tetragonal Cr₅B₃ (chromium boride) in #140; anisotropic Eliashberg theory in r²SCAN; T_c (anisotropic Eliashberg, r2SCAN) 4.2 K